Relaxed structures from a DFT study of Ta(CH3O)5(NH2) adsorbed on N-terminated ε-TaN(10-11)

They can include metastable forms and reference structures, such as a clean host or a free molecule. Learned potentials proposed many of the starting structures, and made any amorphous part.

A slab (C5H17N85O5Ta85), relaxed in rev-vdW-DF2 with the first 98 atoms held:
197
Lattice="14.9646 0 0 -5.2147 13.088 0 0 0 27.5" pbc="T T F"
N 11.251 1.442 6
N 1.955 3.312 6
N 7.623 5.182 6
N -1.673 7.051 6
N 3.996 8.921 6
N 9.664 10.791 6
N 0.368 12.661 6
Ta 7.607 0.112 6.553
Ta 13.276 1.981 6.553
Ta 3.98 3.851 6.553
Ta 9.648 5.721 6.553
Ta 0.352 7.59 6.553
Ta 6.02 9.46 6.553
Ta -3.276 11.33 6.553
N 3.023 0.073 6.961
Ta 1.599 1.541 6.961
N 8.692 1.943 6.961
Ta 7.267 3.411 6.961
N -0.604 3.812 6.961
Ta -2.029 5.281 6.961
N 5.064 5.682 6.961
Ta 3.64 7.15 6.961
N 10.732 7.552 6.961
Ta 9.308 9.02 6.961
N 1.436 9.422 6.961
Ta 0.012 10.89 6.961
N 7.105 11.291 6.961
Ta 5.68 12.76 6.961
Ta 4.886 1.101 7.369
Ta 10.555 2.971 7.369
Ta 1.259 4.841 7.369
Ta 6.927 6.711 7.369
Ta -2.369 8.58 7.369
Ta 3.3 10.45 7.369
Ta 8.968 12.32 7.369
N -0.182 1.239 7.922
N 5.487 3.109 7.922
N 11.155 4.979 7.922
N 1.859 6.848 7.922
N 7.527 8.718 7.922
N -1.769 10.588 7.922
N 3.9 12.457 7.922
N 6.716 0.673 8.447
N 12.385 2.542 8.447
N 3.089 4.412 8.447
N 8.757 6.282 8.447
N -0.539 8.151 8.447
N 5.129 10.021 8.447
N -4.167 11.891 8.447
Ta 8.741 1.212 9
Ta -0.555 3.081 9
Ta 5.113 4.951 9
Ta 10.782 6.821 9
Ta 1.486 8.69 9
Ta 7.154 10.56 9
Ta -2.142 12.43 9
Ta 12.029 0.772 9.408
N 4.157 1.173 9.408
Ta 2.733 2.641 9.408
N 9.826 3.043 9.408
Ta 8.401 4.511 9.408
N 0.529 4.912 9.408
Ta -0.895 6.381 9.408
N 6.198 6.782 9.408
Ta 4.773 8.251 9.408
N -3.098 8.652 9.408
Ta 10.442 10.12 9.408
N 2.57 10.521 9.408
Ta 1.146 11.99 9.408
N 8.239 12.391 9.408
Ta 0.352 0.332 9.816
Ta 6.02 2.201 9.816
Ta 11.689 4.071 9.816
Ta 2.393 5.941 9.816
Ta 8.061 7.811 9.816
Ta -1.235 9.68 9.816
Ta 4.433 11.55 9.816
N 10.248 0.469 10.369
N 0.952 2.339 10.369
N 6.62 4.209 10.369
N 12.289 6.078 10.369
N 2.993 7.948 10.369
N 8.661 9.818 10.369
N -0.635 11.688 10.369
N 7.85 1.772 10.894
N -1.446 3.642 10.894
N 4.223 5.512 10.894
N 9.891 7.382 10.894
N 0.595 9.251 10.894
N 6.263 11.121 10.894
N -3.033 12.991 10.894
Ta 4.206 0.442 11.447
Ta 9.875 2.312 11.447
Ta 0.579 4.181 11.447
Ta 6.247 6.051 11.447
Ta -3.049 7.921 11.447
Ta 2.619 9.79 11.447
Ta 8.288 11.66 11.447
Ta 3.88 3.736 11.838
N 10.964 4.152 11.836
Ta 9.525 5.607 11.847
Ta 7.508 0.003 11.861
N 14.589 0.392 11.857
Ta 13.185 1.875 11.86
N 5.299 2.27 11.859
N 1.661 6.004 11.853
Ta 0.246 7.473 11.854
N 7.336 7.872 11.86
Ta 5.925 9.345 11.855
N -1.96 9.744 11.858
Ta -3.375 11.213 11.854
N 3.706 11.622 11.859
Ta 1.492 1.426 12.26
Ta 7.155 3.303 12.265
Ta 12.834 5.19 12.27
Ta 3.526 7.041 12.267
Ta 9.194 8.904 12.267
Ta -0.102 10.777 12.267
Ta 5.567 12.66 12.278
N 11.398 1.586 12.793
N 2.101 3.442 12.783
N 7.734 5.311 12.798
N -1.542 7.191 12.797
N 4.137 9.057 12.797
N 9.801 10.918 12.795
N 0.507 12.791 12.796
N 3.311 0.957 13.324
N 9.011 2.833 13.341
N 5.341 6.576 13.331
N 11.012 8.439 13.33
N 1.719 10.307 13.337
N -0.317 4.676 13.375
N 7.381 12.185 13.353
Ta 5.369 1.605 13.939
Ta 11.073 3.497 13.869
Ta 1.754 5.33 13.926
Ta 7.419 7.186 13.941
Ta -1.866 9.072 13.931
Ta 3.789 10.969 13.936
Ta 9.462 12.813 13.93
Ta 10.56 6.64 14.244
N 0.82 1.499 14.31
N 6.376 3.426 14.268
Ta 4.913 4.783 14.256
N 12.061 5.32 14.271
N 2.812 7.161 14.321
Ta 1.307 8.5 14.259
N 8.483 9.005 14.331
Ta 6.983 10.369 14.267
N -0.829 10.901 14.322
Ta -2.33 12.255 14.275
N 4.828 12.781 14.327
Ta 8.547 1.057 14.351
Ta -0.615 2.9 14.364
Ta 11.95 0.723 14.603
Ta 2.652 2.597 14.59
Ta 8.339 4.402 14.641
Ta 4.706 8.225 14.595
Ta 10.368 10.077 14.595
Ta 1.072 11.957 14.592
Ta -0.958 6.311 14.702
N 6.747 0.685 15.184
N 3.173 4.438 15.157
N 8.84 6.251 15.176
N -0.434 8.171 15.154
N 5.224 10.058 15.154
N -4.082 11.905 15.163
N 12.402 2.66 15.264
O 8.571 2.772 15.921
H 10.753 0.872 16.518
O -0.335 2.905 16.517
H 12.487 0.11 16.621
H 1.56 2.103 16.732
N -1.283 5.526 16.716
H 6.861 2.617 17.112
Ta 12.725 3.515 17.132
H 1.413 3.871 17.134
C 11.636 0.639 17.183
C 7.959 2.614 17.207
C 0.907 2.893 17.188
H -0.369 5.556 17.187
H -1.856 6.231 17.202
O 11.134 4.534 17.341
H 10.884 6.587 17.522
H 8.267 1.653 17.647
O 12.097 1.764 17.832
H 8.288 3.43 17.869
H 6.054 12.952 17.877
H 9.509 5.594 18.04
C 10.609 5.644 18.032
H 0.769 2.592 18.237
O 13.381 3.691 18.928
H 10.989 5.662 19.068
H 13.174 1.934 19.987
C 13.561 2.958 20.115
H -0.334 2.916 20.382
H 13.019 3.449 20.94

A slab (C5H17N85O5Ta85), relaxed in rev-vdW-DF2 with the first 98 atoms held:
197
Lattice="14.9646 0 0 -5.2147 13.088 0 0 0 27.5" pbc="T T F"
N 11.251 1.442 6
N 1.955 3.312 6
N 7.623 5.182 6
N -1.673 7.051 6
N 3.996 8.921 6
N 9.664 10.791 6
N 0.368 12.661 6
Ta 7.607 0.112 6.553
Ta 13.276 1.981 6.553
Ta 3.98 3.851 6.553
Ta 9.648 5.721 6.553
Ta 0.352 7.59 6.553
Ta 6.02 9.46 6.553
Ta -3.276 11.33 6.553
N 3.023 0.073 6.961
Ta 1.599 1.541 6.961
N 8.692 1.943 6.961
Ta 7.267 3.411 6.961
N -0.604 3.812 6.961
Ta -2.029 5.281 6.961
N 5.064 5.682 6.961
Ta 3.64 7.15 6.961
N 10.732 7.552 6.961
Ta 9.308 9.02 6.961
N 1.436 9.422 6.961
Ta 0.012 10.89 6.961
N 7.105 11.291 6.961
Ta 5.68 12.76 6.961
Ta 4.886 1.101 7.369
Ta 10.555 2.971 7.369
Ta 1.259 4.841 7.369
Ta 6.927 6.711 7.369
Ta -2.369 8.58 7.369
Ta 3.3 10.45 7.369
Ta 8.968 12.32 7.369
N -0.182 1.239 7.922
N 5.487 3.109 7.922
N 11.155 4.979 7.922
N 1.859 6.848 7.922
N 7.527 8.718 7.922
N -1.769 10.588 7.922
N 3.9 12.457 7.922
N 6.716 0.673 8.447
N 12.385 2.542 8.447
N 3.089 4.412 8.447
N 8.757 6.282 8.447
N -0.539 8.151 8.447
N 5.129 10.021 8.447
N -4.167 11.891 8.447
Ta 8.741 1.212 9
Ta -0.555 3.081 9
Ta 5.113 4.951 9
Ta 10.782 6.821 9
Ta 1.486 8.69 9
Ta 7.154 10.56 9
Ta -2.142 12.43 9
Ta 12.029 0.772 9.408
N 4.157 1.173 9.408
Ta 2.733 2.641 9.408
N 9.826 3.043 9.408
Ta 8.401 4.511 9.408
N 0.529 4.912 9.408
Ta -0.895 6.381 9.408
N 6.198 6.782 9.408
Ta 4.773 8.251 9.408
N -3.098 8.652 9.408
Ta 10.442 10.12 9.408
N 2.57 10.521 9.408
Ta 1.146 11.99 9.408
N 8.239 12.391 9.408
Ta 0.352 0.332 9.816
Ta 6.02 2.201 9.816
Ta 11.689 4.071 9.816
Ta 2.393 5.941 9.816
Ta 8.061 7.811 9.816
Ta -1.235 9.68 9.816
Ta 4.433 11.55 9.816
N 10.248 0.469 10.369
N 0.952 2.339 10.369
N 6.62 4.209 10.369
N 12.289 6.078 10.369
N 2.993 7.948 10.369
N 8.661 9.818 10.369
N -0.635 11.688 10.369
N 7.85 1.772 10.894
N -1.446 3.642 10.894
N 4.223 5.512 10.894
N 9.891 7.382 10.894
N 0.595 9.251 10.894
N 6.263 11.121 10.894
N -3.033 12.991 10.894
Ta 4.206 0.442 11.447
Ta 9.875 2.312 11.447
Ta 0.579 4.181 11.447
Ta 6.247 6.051 11.447
Ta -3.049 7.921 11.447
Ta 2.619 9.79 11.447
Ta 8.288 11.66 11.447
Ta 3.881 3.743 11.849
Ta 9.551 5.608 11.849
Ta 0.248 7.477 11.844
Ta -3.37 11.213 11.849
N 14.587 0.393 11.854
Ta 13.178 1.866 11.85
N 5.295 2.276 11.856
N 10.964 4.133 11.855
N 1.673 6.017 11.854
N 7.324 7.873 11.873
Ta 5.91 9.345 11.861
N -1.959 9.742 11.858
N 3.709 11.61 11.856
Ta 2.296 13.084 11.853
Ta 1.479 1.425 12.26
Ta 7.161 3.314 12.267
Ta 12.829 5.165 12.26
Ta 3.542 7.049 12.284
Ta 9.195 8.906 12.262
Ta -0.101 10.778 12.264
Ta 5.562 12.65 12.261
N 11.393 1.572 12.793
N 2.093 3.441 12.783
N 7.769 5.326 12.813
N -1.534 7.181 12.792
N 4.126 9.037 12.814
N 9.809 10.928 12.787
N 0.506 12.793 12.79
N 3.299 0.964 13.325
N -0.318 4.699 13.328
N 11.017 8.448 13.329
N 1.714 10.318 13.329
N 7.38 12.191 13.312
N 8.98 2.833 13.353
N 5.352 6.552 13.442
Ta 5.372 1.6 13.912
Ta 11.058 3.458 13.929
Ta 1.745 5.349 13.923
Ta -1.885 9.079 13.934
Ta 3.798 10.919 13.929
Ta 9.452 12.818 13.931
Ta 7.464 7.182 13.961
Ta 10.648 6.633 14.247
Ta 6.976 10.416 14.229
Ta 8.564 1.019 14.265
N 0.751 1.544 14.325
Ta -0.739 2.905 14.272
N 6.444 3.385 14.281
N 12.123 5.264 14.318
N 2.758 7.176 14.27
Ta 1.286 8.526 14.254
N 8.48 9.041 14.274
N -0.827 10.899 14.323
Ta -2.316 12.257 14.269
N 4.849 12.758 14.318
Ta 4.972 4.76 14.454
Ta 11.956 0.728 14.593
Ta 2.62 2.603 14.58
Ta -0.974 6.347 14.592
Ta 10.366 10.101 14.591
Ta 1.064 11.963 14.593
Ta 8.333 4.428 14.676
Ta 4.667 8.156 14.75
N 8.94 6.3 15.13
N 5.216 10.05 15.129
N 6.809 0.696 15.163
N 12.478 2.555 15.164
N 3.075 4.414 15.156
N -0.455 8.171 15.164
N -4.072 11.916 15.156
O 6.714 7.771 15.974
H 7.063 9.813 16.443
O 4.506 7.058 16.544
O 5.239 4.381 16.584
H 5.542 2.326 16.753
N 7.826 4.247 16.81
C 7.258 8.805 16.844
H 2.496 7.505 16.865
H 7.443 3.313 16.98
H 8.332 8.636 16.975
Ta 6.473 5.919 17.053
H 2.966 5.817 17.21
H 3.954 2.932 17.309
C 5.034 3.155 17.275
H 8.694 4.335 17.346
C 3.291 6.867 17.279
H 6.731 8.765 17.808
O 8.009 6.585 17.993
H 5.417 3.234 18.303
H 3.463 7.159 18.325
O 5.721 5.742 18.806
H 3.858 4.835 19.108
H 9.321 5.405 19.084
C 8.653 6.281 19.197
H 9.276 7.136 19.506
C 4.712 5.252 19.663
H 7.913 6.061 19.987
H 5.133 4.466 20.312
H 4.35 6.072 20.304

A slab (C5H17N85O5Ta85), relaxed in rev-vdW-DF2 with the first 98 atoms held:
197
Lattice="14.9646 0 0 -5.2147 13.088 0 0 0 27.5" pbc="T T F"
N 11.251 1.442 6
N 1.955 3.312 6
N 7.623 5.182 6
N -1.673 7.051 6
N 3.996 8.921 6
N 9.664 10.791 6
N 0.368 12.661 6
Ta 7.607 0.112 6.553
Ta 13.276 1.981 6.553
Ta 3.98 3.851 6.553
Ta 9.648 5.721 6.553
Ta 0.352 7.59 6.553
Ta 6.02 9.46 6.553
Ta -3.276 11.33 6.553
N 3.023 0.073 6.961
Ta 1.599 1.541 6.961
N 8.692 1.943 6.961
Ta 7.267 3.411 6.961
N -0.604 3.812 6.961
Ta -2.029 5.281 6.961
N 5.064 5.682 6.961
Ta 3.64 7.15 6.961
N 10.732 7.552 6.961
Ta 9.308 9.02 6.961
N 1.436 9.422 6.961
Ta 0.012 10.89 6.961
N 7.105 11.291 6.961
Ta 5.68 12.76 6.961
Ta 4.886 1.101 7.369
Ta 10.555 2.971 7.369
Ta 1.259 4.841 7.369
Ta 6.927 6.711 7.369
Ta -2.369 8.58 7.369
Ta 3.3 10.45 7.369
Ta 8.968 12.32 7.369
N -0.182 1.239 7.922
N 5.487 3.109 7.922
N 11.155 4.979 7.922
N 1.859 6.848 7.922
N 7.527 8.718 7.922
N -1.769 10.588 7.922
N 3.9 12.457 7.922
N 6.716 0.673 8.447
N 12.385 2.542 8.447
N 3.089 4.412 8.447
N 8.757 6.282 8.447
N -0.539 8.151 8.447
N 5.129 10.021 8.447
N -4.167 11.891 8.447
Ta 8.741 1.212 9
Ta -0.555 3.081 9
Ta 5.113 4.951 9
Ta 10.782 6.821 9
Ta 1.486 8.69 9
Ta 7.154 10.56 9
Ta -2.142 12.43 9
Ta 12.029 0.772 9.408
N 4.157 1.173 9.408
Ta 2.733 2.641 9.408
N 9.826 3.043 9.408
Ta 8.401 4.511 9.408
N 0.529 4.912 9.408
Ta -0.895 6.381 9.408
N 6.198 6.782 9.408
Ta 4.773 8.251 9.408
N -3.098 8.652 9.408
Ta 10.442 10.12 9.408
N 2.57 10.521 9.408
Ta 1.146 11.99 9.408
N 8.239 12.391 9.408
Ta 0.352 0.332 9.816
Ta 6.02 2.201 9.816
Ta 11.689 4.071 9.816
Ta 2.393 5.941 9.816
Ta 8.061 7.811 9.816
Ta -1.235 9.68 9.816
Ta 4.433 11.55 9.816
N 10.248 0.469 10.369
N 0.952 2.339 10.369
N 6.62 4.209 10.369
N 12.289 6.078 10.369
N 2.993 7.948 10.369
N 8.661 9.818 10.369
N -0.635 11.688 10.369
N 7.85 1.772 10.894
N -1.446 3.642 10.894
N 4.223 5.512 10.894
N 9.891 7.382 10.894
N 0.595 9.251 10.894
N 6.263 11.121 10.894
N -3.033 12.991 10.894
Ta 4.206 0.442 11.447
Ta 9.875 2.312 11.447
Ta 0.579 4.181 11.447
Ta 6.247 6.051 11.447
Ta -3.049 7.921 11.447
Ta 2.619 9.79 11.447
Ta 8.288 11.66 11.447
Ta 9.549 5.607 11.839
N 1.666 6.021 11.828
Ta 0.232 7.48 11.849
N 7.331 7.878 11.846
N 14.59 0.402 11.86
Ta 13.178 1.873 11.863
N 5.294 2.264 11.857
Ta 3.886 3.743 11.851
N 10.968 4.14 11.86
Ta 5.913 9.344 11.854
N -1.96 9.743 11.859
Ta -3.371 11.214 11.855
N 3.709 11.61 11.862
Ta 2.295 13.082 11.855
Ta 1.487 1.439 12.28
Ta 7.162 3.297 12.262
Ta 12.822 5.173 12.263
Ta 3.542 7.056 12.277
Ta 9.197 8.913 12.264
Ta -0.103 10.776 12.268
Ta 5.566 12.647 12.269
N 11.39 1.574 12.798
N 2.103 3.449 12.79
N 7.771 5.314 12.782
N -1.562 7.183 12.797
N 4.127 9.051 12.808
N 9.804 10.926 12.797
N 0.505 12.791 12.795
N 8.98 2.825 13.323
N -0.292 4.705 13.345
N 11.009 8.447 13.331
N 1.714 10.299 13.335
N 7.386 12.178 13.338
N 3.304 0.968 13.359
N 5.363 6.557 13.374
Ta 1.779 5.354 13.848
Ta 5.384 1.608 13.931
Ta 11.037 3.474 13.939
Ta 7.44 7.201 13.915
Ta -1.875 9.054 13.939
Ta 3.8 10.937 13.938
Ta 9.456 12.839 13.937
Ta 8.551 1.036 14.275
N 0.748 1.564 14.33
Ta -0.745 2.924 14.348
N 6.499 3.378 14.318
N 12.042 5.296 14.265
Ta 10.583 6.656 14.257
N 2.774 7.153 14.286
Ta 1.277 8.505 14.263
N 8.479 9.03 14.319
Ta 6.965 10.367 14.256
N -0.815 10.879 14.331
Ta -2.317 12.239 14.267
N 4.839 12.772 14.323
Ta 5.029 4.795 14.358
Ta 11.956 0.741 14.593
Ta 2.653 2.606 14.617
Ta 8.318 4.462 14.592
Ta -0.984 6.276 14.646
Ta 10.372 10.094 14.594
Ta 1.068 11.947 14.596
Ta 4.683 8.147 14.724
N 5.235 10.039 15.146
N 6.798 0.686 15.162
N 12.423 2.558 15.187
N 3.109 4.535 15.197
N 8.838 6.306 15.156
N -0.457 8.123 15.171
N -4.074 11.925 15.154
O -0.685 4.681 15.917
H 1.528 2.881 16.502
O 5.359 4.849 16.474
H 3.312 2.291 16.701
H 7.223 3.972 16.717
O 4.451 7.635 16.718
Ta 3.467 5.693 16.934
O 1.823 6.684 17.064
C 2.416 2.795 17.21
C 6.566 4.75 17.191
H 7.096 5.716 17.228
C -1.061 4.527 17.291
H 13.215 3.674 17.389
H 4.719 9.58 17.4
H -1.567 5.436 17.656
O 2.751 4.008 17.761
H 1.336 8.551 17.815
C 4.671 8.562 17.804
H -0.153 4.361 17.895
H 2.089 2.063 17.968
H 0.076 7.308 17.973
C 1.162 7.481 18.024
H 6.365 4.388 18.212
H 5.632 8.327 18.292
H 3.854 8.475 18.532
N 4.064 5.861 18.854
H 1.531 7.239 19.036
H 4.782 6.478 19.231
H 3.864 5.108 19.511

A slab (C5H17N85O5Ta85), relaxed in rev-vdW-DF2 with the first 98 atoms held:
197
Lattice="14.9646 0 0 -5.2147 13.088 0 0 0 27.5" pbc="T T F"
N 11.251 1.442 6
N 1.955 3.312 6
N 7.623 5.182 6
N -1.673 7.051 6
N 3.996 8.921 6
N 9.664 10.791 6
N 0.368 12.661 6
Ta 7.607 0.112 6.553
Ta 13.276 1.981 6.553
Ta 3.98 3.851 6.553
Ta 9.648 5.721 6.553
Ta 0.352 7.59 6.553
Ta 6.02 9.46 6.553
Ta -3.276 11.33 6.553
N 3.023 0.073 6.961
Ta 1.599 1.541 6.961
N 8.692 1.943 6.961
Ta 7.267 3.411 6.961
N -0.604 3.812 6.961
Ta -2.029 5.281 6.961
N 5.064 5.682 6.961
Ta 3.64 7.15 6.961
N 10.732 7.552 6.961
Ta 9.308 9.02 6.961
N 1.436 9.422 6.961
Ta 0.012 10.89 6.961
N 7.105 11.291 6.961
Ta 5.68 12.76 6.961
Ta 4.886 1.101 7.369
Ta 10.555 2.971 7.369
Ta 1.259 4.841 7.369
Ta 6.927 6.711 7.369
Ta -2.369 8.58 7.369
Ta 3.3 10.45 7.369
Ta 8.968 12.32 7.369
N -0.182 1.239 7.922
N 5.487 3.109 7.922
N 11.155 4.979 7.922
N 1.859 6.848 7.922
N 7.527 8.718 7.922
N -1.769 10.588 7.922
N 3.9 12.457 7.922
N 6.716 0.673 8.447
N 12.385 2.542 8.447
N 3.089 4.412 8.447
N 8.757 6.282 8.447
N -0.539 8.151 8.447
N 5.129 10.021 8.447
N -4.167 11.891 8.447
Ta 8.741 1.212 9
Ta -0.555 3.081 9
Ta 5.113 4.951 9
Ta 10.782 6.821 9
Ta 1.486 8.69 9
Ta 7.154 10.56 9
Ta -2.142 12.43 9
Ta 12.029 0.772 9.408
N 4.157 1.173 9.408
Ta 2.733 2.641 9.408
N 9.826 3.043 9.408
Ta 8.401 4.511 9.408
N 0.529 4.912 9.408
Ta -0.895 6.381 9.408
N 6.198 6.782 9.408
Ta 4.773 8.251 9.408
N -3.098 8.652 9.408
Ta 10.442 10.12 9.408
N 2.57 10.521 9.408
Ta 1.146 11.99 9.408
N 8.239 12.391 9.408
Ta 0.352 0.332 9.816
Ta 6.02 2.201 9.816
Ta 11.689 4.071 9.816
Ta 2.393 5.941 9.816
Ta 8.061 7.811 9.816
Ta -1.235 9.68 9.816
Ta 4.433 11.55 9.816
N 10.248 0.469 10.369
N 0.952 2.339 10.369
N 6.62 4.209 10.369
N 12.289 6.078 10.369
N 2.993 7.948 10.369
N 8.661 9.818 10.369
N -0.635 11.688 10.369
N 7.85 1.772 10.894
N -1.446 3.642 10.894
N 4.223 5.512 10.894
N 9.891 7.382 10.894
N 0.595 9.251 10.894
N 6.263 11.121 10.894
N -3.033 12.991 10.894
Ta 4.206 0.442 11.447
Ta 9.875 2.312 11.447
Ta 0.579 4.181 11.447
Ta 6.247 6.051 11.447
Ta -3.049 7.921 11.447
Ta 2.619 9.79 11.447
Ta 8.288 11.66 11.447
Ta 0.262 7.479 11.842
Ta 5.919 9.347 11.842
N -1.959 9.77 11.818
N 3.712 11.611 11.842
Ta 2.298 13.085 11.843
N 14.592 0.396 11.852
Ta 13.18 1.867 11.853
N 5.288 2.266 11.859
Ta 3.874 3.733 11.855
N 10.959 4.143 11.858
Ta 9.547 5.614 11.861
N 1.665 5.998 11.859
N 7.337 7.881 11.858
Ta -3.388 11.222 11.864
Ta 1.488 1.417 12.275
Ta 7.149 3.302 12.264
Ta 12.822 5.174 12.276
Ta 3.524 7.036 12.266
Ta 9.193 8.915 12.268
Ta -0.077 10.789 12.285
Ta 5.577 12.651 12.261
N 11.391 1.581 12.793
N 2.086 3.433 12.803
N 7.758 5.317 12.793
N -1.529 7.183 12.777
N 4.138 9.05 12.781
N 9.783 10.918 12.807
N 0.508 12.805 12.78
N 8.972 2.845 13.327
N 5.344 6.564 13.323
N 11.036 8.444 13.331
N 7.39 12.186 13.337
N 3.292 0.898 13.377
N -0.332 4.717 13.366
N 1.753 10.3 13.387
Ta -1.886 9.091 13.825
Ta 5.387 1.602 13.934
Ta 11.038 3.492 13.939
Ta 1.742 5.346 13.943
Ta 7.4 7.222 13.938
Ta 3.82 10.951 13.906
Ta 9.477 12.796 13.928
Ta 8.587 1.036 14.235
N 0.761 1.539 14.33
Ta -0.736 2.899 14.269
N 6.418 3.441 14.315
Ta 4.907 4.778 14.274
N 12.076 5.31 14.325
N 2.852 7.13 14.344
Ta 1.381 8.518 14.344
N 8.404 9.04 14.267
Ta 6.947 10.393 14.255
N 4.868 12.766 14.324
Ta 10.573 6.671 14.352
N -0.755 10.848 14.353
Ta -2.297 12.218 14.439
Ta 11.951 0.754 14.592
Ta 2.654 2.589 14.6
Ta 8.314 4.486 14.589
Ta -1.015 6.372 14.607
Ta 4.698 8.21 14.582
Ta 10.387 10.01 14.652
Ta 1.123 11.963 14.659
N 6.856 0.754 15.127
N 12.474 2.581 15.159
N 3.159 4.425 15.164
N 8.769 6.295 15.182
N -0.542 8.28 15.152
N 5.2 10.04 15.168
N -4.148 11.877 15.175
O 10.531 8.363 15.931
H -2.414 6.873 16.309
O -1.862 11.473 16.524
N 1.414 8.851 16.58
Ta -0.578 9.811 16.6
O 0.903 11.454 16.588
H -0.756 6.424 17.021
H 1.387 7.91 16.992
H 8.742 8.411 17.021
H 2.192 9.357 17.011
C -1.721 6.982 17.197
C 9.825 8.258 17.173
H -3.251 12.69 17.443
H 2.074 12.94 17.408
O -1.512 8.309 17.511
H 3.676 0.135 17.609
H 9.972 7.254 17.6
C -2.215 12.348 17.598
C 1.583 12.01 17.723
H 10.221 9.011 17.873
H -2.229 6.445 18.017
H 2.339 11.298 18.092
O -0.4 10.258 18.493
H 0.856 12.201 18.521
H -2.132 11.818 18.556
H 0.347 8.724 19.681
C -0.413 9.528 19.691
H -1.396 9.057 19.863
H -0.189 10.208 20.53
